At the r2SCAN meta-GGA level, a neutral Rh-on-Zn antisite (next to 4 Rh and 8 Zn) in RhCu2Zn5 (C2/m) (32-atom cell, from the pure elements) (remark: doubtful) shows a formation energy of -0.25 eV.
At the rVV10 level, a P dopant on a Se site (P_{Se}) (site 2 of 2) in Nb2MoSe2Te4 (P3m1) (12.5% P) shows a lattice constant a of 3.596 Å, a lattice constant c of 20.96 Å, a mean distance from the doped site to its 3 nearest neighbours of 2.479 Å and a change in volume per atom of -1.397 %.
At the r2SCAN+SOC level, the (11-20) surface of BaMgPdAl (R3m) (6.7 Å film) shows a work function of 2.96 eV.
At the r2SCAN meta-GGA level, the (001) surface plane of AuCuIn (I4/mmm) (6.8 Å film) shows a density of states within about 0.2 eV of the Fermi level of 0.453 states/eV per atom.
At the r2SCAN meta-GGA level, Ba substituting for La in LaSc5Al4 (P4/mmm) (1 in 4) shows a lattice constant a of 3.386 Å, a lattice constant c of 18.94 Å, a mean distance from the doped site to its 12 nearest neighbours of 3.557 Å and a change in volume per atom of 1.153 %.
At the vdW-DF2 level, CaLaCo4As4 (P4/mmm) shows a density of states within about 0.2 eV of the Fermi level of 0.627 states/eV per atom, a spin polarisation near the Fermi level of 15.25 % and a largest spin moment on one atom of 0.608 μB.
According to SevenNet-0 (machine-learned potential), CaAlSi (I4_1md) has a shear modulus (Hill average) of 18.68 GPa, a Young's modulus (Hill average) of 50.04 GPa, an elastic constant C11 of 72.27 GPa, an elastic constant C12 of 31.50 GPa, an elastic constant C13 of 42.45 GPa and an elastic constant C33 of 101.4 GPa.
At the HSE12s level, a film with its surfaces parallel to the (100) planes of cobalt distannide (about 13 Å thick, with Zr for the outermost Sn) shows a density of states within about 0.2 eV of the Fermi level of 0.522 states/eV per atom.
At the DFT-LDA level, TiVO4 (Pmc2_1) shows a calculated gap between filled and empty levels of 0.000 eV.
According to HSE06 hybrid DFT, a neutral missing N atom (V_{N}) (next to 3 Nb and 3 Ta) in Ta2NbN3 (P6_3/mmc) (48-atom cell, from the pure elements) (remark: doubtful: it includes the strain energy of another functional's geometry) has a formation energy of 3.37 eV.
According to DFT-LDA, a film with its surfaces parallel to the (100) planes of BaPt2Zn4 (about 8 Å thick (on the ordered crystal's own axes)) has a density of states within about 0.2 eV of the Fermi level of 0.376 states/eV per atom.
At the r2SCAN meta-GGA level, Cd substituting for Ca in CaMgY2 (P4mm) (1 in 8) shows a substitution energy of -0.38 eV.
According to HSE06 hybrid DFT, a neutral missing Cr atom (V_{Cr}) in CrSnO2 (R-3m) (28-atom cell) has a density of states within about 0.4 eV of the Fermi level of 0.173 states/eV per atom, a spin polarisation near the Fermi level of 38.74 %, a net spin moment of the cell of 17.29 μB and a largest spin moment on one atom of 2.578 μB.
According to r2SCAN meta-GGA, a neutral missing W atom (V_{W}) in NbWIr2 (Pmmm) (32-atom cell, from the pure elements) has a formation energy of 2.80 eV.
According to BEEF-vdW, HfSnO4 (I-4m2) has a calculated widest gap near the Fermi level of 2.990 eV and a calculated gap between filled and empty levels of 2.990 eV.
According to HSE06 hybrid DFT, a Br dopant on a S site (Br_{S}) (site 4 of 8) in WMo4S8Se2 (Cm) (1 in 24) (remark: doubtful: it includes the strain energy of another functional's geometry) has a substitution energy of 1.71 eV.
According to HSE06 hybrid DFT, BaAgBiSe3 (P21/m) has a lattice constant a of 8.830 Å, a lattice constant b of 4.315 Å, a lattice constant c of 9.511 Å, a density of 6.546 g/cm³, a mean distance to the nearest neighbour of 2.871 Å and a β of the conventional cell of 104.6 °.
According to DFT-LDA, the (001) surface plane of Ni5Al (Pmmn) (9.9 Å film) has a work function of 4.26 eV.
At the HSE06 hybrid DFT level, Sc6IrO12 (R-3) shows a magnetic moment of 0.16 μB per atom.
According to r2SCAN meta-GGA, Tl substituting for Pb (site 1 of 2) in Pb3O4 (Pbam) (16.7% Tl) (remark: doubtful: the moment doesn't fit the electron count, so bands are partly filled on this k-mesh) has a net spin moment of the cell of 0.534 μB and a largest spin moment on one atom of 0.084 μB.
At the r2SCAN meta-GGA level, LiFeSn2O6 (C2/c) (remark: not the ground state) shows a formation energy of -1.74 eV per atom.
At the DFT (PBEsol) level, Pt substituting for Au (next to 10 Ag and 2 Au) in Au3Ag7 (P-1) (1 in 9) shows a substitution energy of 0.15 eV.
According to DFT (PBEsol), a neutral missing N atom (V_{N}) (next to 6 In) in YIn3N4 (Pm-3m) (32-atom cell) has a mean outward shift of the defect site's first shell of neighbours of 0.036 Å and a largest shift of a host atom of 0.036 Å.
According to MGGAC, a film with its surfaces parallel to the (10-11) planes of Ti3In2 (about 8 Å thick ({411} on the underlying cubic axes), with Tl for the outermost In) has a magnetic moment of 0.66 μB per atom.
According to DFT (PBEsol), the (010) surface of Rb2Na3Br5 (C2/m) (6.7 Å film) has a surface energy of 0.25 J/m².
At the r2SCAN+rVV10 level, a film with its surfaces parallel to the (010) planes of titanium monosilicide (about 8 Å thick, with Hf for the outermost Ti) shows a density of states within about 0.2 eV of the Fermi level of 0.640 states/eV per atom.
According to TASK, a Sn dopant on an Al site (Sn_{Al}) in Sr3ZrAl2O9 (P-3m1) (1 in 4) has a density of states within about 0.4 eV of the Fermi level of 0.502 states/eV per atom.
According to r2SCAN+D3(BJ)-ATM, the neutral H interstitial (H_{i}) in pyrite-type SnN2 (24-atom cell) has a calculated widest gap near the Fermi level of 0.848 eV and a calculated gap between filled and empty levels of 0.000 eV.
At the DFT-LDA level, Ti3ZnN (Pm-3m) shows a density of states within about 0.4 eV of the Fermi level of 0.725 states/eV per atom.
At the optB88-vdW level, a Hg dopant on a Ga site (Hg_{Ga}) in Sr3Ga2P4 (C2/c) (1 in 8) shows a calculated widest gap near the Fermi level of 1.011 eV and a calculated gap between filled and empty levels of 0.000 eV.
At the MACE-MPA-0 (machine-learned potential) level, a Zr dopant on a Ta site (Zr_{Ta}) in Ta2NbB6 (P-31m) (1 in 6) shows a substitution energy of -1.33 eV.
According to r2SCAN+SOC, LaAuSi (P63/mmc) has a density of states within about 0.4 eV of the Fermi level of 0.494 states/eV per atom.